Simulation summary

compound	space group	theory	remark	ΔH$_{f}$ [eV atom⁻¹]
CoGe$_{4}$Ni$_{3}$Ti$_{4}$	I$\bar{4}$2m	GGA-PBEsol	-	-0.68
CeFSe	P6$_{3}$/mmc	GGA-PBEsol	-	-2.75
Cr$_{3}$Cu	P6$_{3}$/mmc	MS1	doubtful: it includes the strain energy of another functional's geometry	0.45
Cs2SnCl4I2	I4/mmm	GGA-PBEsol	-	-1.42